DFT results

formula, case, functional, remark, chlorine–tungsten bond length [angstrom], r(Cl_ads–Rh_surf) [angstrom], z coordinate relative to the highest non-hydrogen atom of the slab without adsorbate [angstrom]
clean (111) surface of rhodium, "Cl atom (bonded to W, and to Rh of the surface; one of 2 alike) of intact adsorbed WCl6, coverage = 1.01/nm2", r2SCAN+rVV10, "at best metastable, as a reacted form is lower", 2.41, 2.39, 2.5